Calculated properties

Calculations on the reaction O-H* + ZnEt2 → O-ZnEt* + C2H6 (ZnEt2 = diethylzinc) at a full inhibitor layer of butanethiol (bound by BuSH + OH* → C4H9S* + H2O; 3.3 per nm²) on a-HfO2 with an OH site density of 6.7 sites/nm² (1.19 nm² slab cell, gas phase at 10 Pa) with transition-state theory on r2SCAN+rVV10 (remark: not checked against measurements; one patch of a glass that a learned potential made; with estimated vibrations) yield a log10 of the net rate per site in s⁻¹ at 150 °C, ignoring competing reactions of 2.5, a log10 of the net rate per site in s⁻¹ at 250 °C, ignoring competing reactions of 1.8 and a log10 of the net rate per site in s⁻¹ at 350 °C, ignoring competing reactions of 1.4. With transition-state theory on rev-vdW-DF2//r2SCAN+rVV10, we obtain for the reaction [C8H18O3P]H* + MoCl5 → [C8H18O3P]MoCl4* + HCl at a full inhibitor layer of octylphosphonic acid (bound by OctPO3H2 → PC8H18O3* + ½ H2; 5.4 per nm²) on bare W(110) (1.48 nm² cell, gas at 10 Pa) (remark: not checked against measurements; each molecule is taken to wait as the bound ion; from a constrained structure, not a true saddle; the adsorbed precursor is ionized, so this holds only at about one per cell; the final products' energy is unknown; with estimated vibrations) a log10 of the net rate per site in s⁻¹ at 250 °C, ignoring competing reactions of -24.1, a log10 of the net rate per site in s⁻¹ at 400 °C, ignoring competing reactions of -18.9 and a log10 of the net rate per site in s⁻¹ at 550 °C, ignoring competing reactions of -15.7. Calculations on the reaction Ru(tmm)(CO)3 → Ru(tmm)(CO)2* + CO* (Ru(tmm)(CO)3 = tricarbonyl(trimethylenemethane)ruthenium) at a full inhibitor layer of imidazole (bound by imidazole → C3H3N2* + ½ H2; 6.1 per nm²), less one molecule per cell, on clean copper (111) surface (1.48 nm² slab cell, gas phase at 10 Pa) with transition-state theory on rev-vdW-DF2//r2SCAN+rVV10 (remark: not checked against measurements; a surface atom is drawn up, over an unknown barrier; an unconfirmed saddle; the product can fall back, so it assumes a further step that takes 1 s; with estimated vibrations) yield a log10 of the net rate per site in s⁻¹ at 150 °C, ignoring competing reactions of -28.8, a log10 of the net rate per site in s⁻¹ at 250 °C, ignoring competing reactions of -25.8 and a log10 of the net rate per site in s⁻¹ at 350 °C, ignoring competing reactions of -23.8. Calculations on the reaction MoO2Cl2 → MoO2Cl* + Cl* at a full inhibitor layer of 1,2-ethanedithiol (bound by ethanedithiol → C2H5S2* + ½ H2; 3.4 per nm²), less one molecule per cell, on pristine TiN(100) (1.78 nm² slab cell, gas phase at 10 Pa) with transition-state theory on r2SCAN+rVV10 (remark: not checked against measurements; an unconfirmed saddle; other bonds change too; the product can fall back, so it assumes a further step that takes 1 s; the reference layer relaxed to a lower form; with estimated vibrations) yield a log10 of the net rate per site in s⁻¹ at 250 °C, ignoring competing reactions of 3.1, a log10 of the net rate per site in s⁻¹ at 400 °C, ignoring competing reactions of 3.2 and a log10 of the net rate per site in s⁻¹ at 550 °C, ignoring competing reactions of 2.8. Calculations on the reaction Cu(hfac)2 → Cu(hfac)* + hfac* (Cu(hfac)2 = bis(hexafluoroacetylacetonato)copper) on bare Ru(0001) (1.57 nm² cell, gas at 10 Pa) with transition-state theory on rev-vdW-DF2//r2SCAN+rVV10 (remark: this method missed its lab check on sticking probabilities; a higher saddle may lie on the way; an unconfirmed saddle; crowded by its periodic images; the adsorbed molecule has a nearly broken bond; the product can fall back, so it assumes a further step that takes 1 s; with estimated vibrations) yield a log10 of the net rate per site in s⁻¹ at 150 °C, ignoring competing reactions of -6.5, a log10 of the net rate per site in s⁻¹ at 250 °C, ignoring competing reactions of -5.0, a log10 of the net rate per site in s⁻¹ at 350 °C, ignoring competing reactions of -3.9 and a log10 of the net rate per site in s⁻¹ at 450 °C, ignoring competing reactions of -3.2. Calculations on the reaction [C6H6N]* + MoO2Cl2 → Cl* + [C6H6N]MoO2Cl at a full inhibitor layer of aniline (bound by aniline → C6H6N* + ½ H2; 3.9 per nm²) on Mo(110)-(2×1)-O (0.5 ML, threefold hollow sites) (1.82 nm² slab cell, gas phase at 10 Pa) with transition-state theory on optB88-vdW//r2SCAN+rVV10 (remark: not checked against measurements; from a constrained structure, not a true saddle; with estimated vibrations) yield a log10 of the net rate per site in s⁻¹ at 250 °C, ignoring competing reactions of -11.2, a log10 of the net rate per site in s⁻¹ at 400 °C, ignoring competing reactions of -9.0 and a log10 of the net rate per site in s⁻¹ at 550 °C, ignoring competing reactions of -7.6. Calculations on the reaction [C2H3O2]* + Ru(acac)3 → acac* + [C2H3O2]Ru(acac)2 (Ru(acac)3 = tris(acetylacetonato)ruthenium) at a full inhibitor layer of acetic acid (bound by AcOH + OH* → C2H3O2* + H2O; 3.4 per nm²), less one molecule per cell, on a-SiO2 with an OH site density of 4.1 sites/nm² (1.45 nm² slab cell, gas phase at 10 Pa) with transition-state theory on optB88-vdW//r2SCAN+rVV10 (remark: not checked against measurements; crowded by its periodic images; one patch of a glass that a learned potential made; the slab has a lower form; with estimated vibrations) yield a log10 of the net rate per site in s⁻¹ at 150 °C, ignoring competing reactions of -15.5, a log10 of the net rate per site in s⁻¹ at 250 °C, ignoring competing reactions of -11.4 and a log10 of the net rate per site in s⁻¹ at 350 °C, ignoring competing reactions of -10.3.